With r2SCAN, we obtain for an O atom (bonded to 2 In and 1 Ga; 3.93 Å from the defect) at interstitial H (charge +1; as a hydroxyl; nearest metals Ga at 2.4 Å, In at 2.6 Å, Zn at 2.7 Å, Zn at 2.7 Å and Ga at 2.9 Å) in a-InGaZnO4 cooled at a rate of 3 × 10¹² K/s (remark: such values missed their lab check; a learned potential made the glass) a ¹⁷O quadrupolar coupling constant C_Q of 5.28 MHz and an electric-field-gradient (EFG) asymmetry η of 0.88.